Computed values

- SrMg2Zr3N6 (C2/m): PET-OMAD-S (machine-learned potential) isotropic aggregate V_S 4.455 km s⁻¹, θ_D from elastic constants 633.3 K